First-principles data

GGA-PBEsol run on monoclinic NaCuMnSe2 (#8) finished: largest spin moment on one atom = 3.815 μB
optPBE-vdW run on rhombohedral MnBr3 (#148), magnetic moments reversed on every other (0001) plane finished: largest spin moment on one atom = 3.755 μB, energy relative to the ferromagnetic start = 20.58 meV per Mn atom
GGA-PBEsol run on wolframite-type FeNbO4 finished: largest spin moment on one atom = 3.964 μB
HSE run on CoI2, 2D form, in the CdI2 lattice finished: largest spin moment on one atom = 2.632 μB
WC run on trigonal SrCoPdO6 (#162), [0001] axis strained uniaxially by +2% finished: largest spin moment on one atom = 1.160 μB
PBE+U run on EuCrSb3 (Pbcm) finished: largest spin moment on one atom = 6.750 μB
vdW-DF-cx run on triclinic MgMn2NbO6 (#1) finished: largest spin moment on one atom = 4.297 μB
r²SCAN+rVV10 run on NaAc2FeO6 (Fm-3m) (remark: not the ground state) finished: largest spin moment on one atom = 2.470 μB
HSE run on Cs2FeBrF6 (I4/mmm), -2.4% uniaxial strain along [110] finished: largest spin moment on one atom = 4.321 μB, energy relative to the unstrained cell = 1.816 meV/atom, uniaxial stress, positive in tension = -0.993 GPa
r²SCAN run on Mn6Te5S (R3), +0.8% uniaxial strain along [11-20] finished: largest spin moment on one atom = 4.398 μB, energy relative to the unstrained cell = 0.317 meV/atom, uniaxial stress, positive in tension = 0.549 GPa
TASK run on Ba2FeF6 (I4/mmm) finished: largest spin moment on one atom = 3.749 μB [measured: ordered moment 3.46 μB (for Fe, 4.2 K)]
HSE run on monoclinic RhAgP2O8 (#12), under biaxial strain of +1% in the (001) plane finished: largest spin moment on one atom = 0.640 μB
SCAN0 run on tetragonal CrO (#131) finished: largest spin moment on one atom = 3.505 μB
LDA (VWN) run on cubic FeMn (#221) (remark: doubtful: the result may owe much to the strain of another method's geometry) finished: largest spin moment on one atom = 1.815 μB
SCAN+rVV10 run on trigonal YFe2O6 (#162) finished: largest spin moment on one atom = 1.917 μB
r²SCAN50 run on rhombohedral BaSrLa2CoTe2O12 (#146) finished: largest spin moment on one atom = 2.817 μB
SCAN+rVV10 run on monoclinic MnPdSeS3 (#8), [010] axis strained uniaxially by +1.6% finished: largest spin moment on one atom = 3.135 μB, energy relative to the unstrained cell = 1.742 meV/atom, uniaxial stress, positive in tension = 1.712 GPa
GGA-PBEsol run on triclinic Cr2VNb2N5 (#1), P1 site ordering (remark: doubtful) finished: largest spin moment on one atom = 1.992 μB
HSE run on orthorhombic RhCoPtAl (#47), spin spiral, turn angle 120° finished: largest spin moment on one atom = 2.338 μB
B3PW91 run on CaFeOTe (P21/m), -1% biaxial strain in the (001) plane finished: largest spin moment on one atom = 3.485 μB
HSE run on monoclinic PrVOSe2 (#12), under biaxial strain of -1% in the (001) plane finished: largest spin moment on one atom = 1.914 μB
OFR2 run on Ca2MnO3 (Immm), +1.2% uniaxial strain along [010] finished: largest spin moment on one atom = 4.423 μB
PBE+U run on K3ScCo2O6 (Pnnm) finished: largest spin moment on one atom = 2.860 μB
HSEsol run on trigonal CsRbMgCrH6 (#156), magnetic moments reversed on every other (10-11) plane finished: largest spin moment on one atom = 1.996 μB
r²SCAN run on rhombohedral RbFeF6 (#166), up-up-down spin configuration finished: largest spin moment on one atom = 2.466 μB, energy relative to the parallel start = -0.649 meV per Fe atom
MVS run on rhombohedral FeNiF6 (#148), in the FePdF6 lattice finished: largest spin moment on one atom = 4.000 μB
mBEEF run on monoclinic Na2US3 (#12) (remark: doubtful: the cell isn't fully relaxed) finished: largest spin moment on one atom = 2.099 μB
LDA+U run on tetragonal UNCl (#129), [001] axis strained uniaxially by +3% finished: largest spin moment on one atom = 1.995 μB
GGA-PBEsol run on FePtNi2Si5 (Imm2) (remark: doubtful) finished: largest spin moment on one atom = 0.231 μB
SCAN run on C10H24N2NiO6 (C2), at 2 GPa finished: largest spin moment on one atom = 1.676 μB
HSE run on tetragonal BaPbUCoO6 (#119) (remark: doubtful: the run may have ended in a false, metastable or unconverged electronic or spin state) finished: largest spin moment on one atom = 0.844 μB
sX-LDA run on Ba3FeSn2O9 (P-3m1), at 2.5 GPa finished: largest spin moment on one atom = 4.456 μB